Simulation summary

1. a rearranged form of amorphous HfO2 with F, after adsorbing 6.7 HF per nm², 1.20 nm² cell: r²SCAN+rVV10 (remark: a rebuilt layer, which a real surface needn't reach; from a provisional projection; one patch of a glass that a learned potential made) ⟨ICOHP⟩ of intact O–Hf back bonds before modification (lifted surface O bearing 2 added H) -3.97 eV, mean ICOHP after surface treatment for the intact oxygen–hafnium back bonds of a lifted surface O attached to 2 added H -3.26 eV